trigonal VTaSnS6 (#163) / DFT-LDA (remark: doubtful: it includes the strain energy of another functional's geometry) / energy per atom referenced to the P312 atomic arrangement: 1.188 meV/atom
trigonal BiSnCsBr6 (#162) / r2SCANh (remark: doubtful: it includes the strain energy of another functional's geometry) / energy per atom referenced to the P312 atomic arrangement: 66.78 meV/atom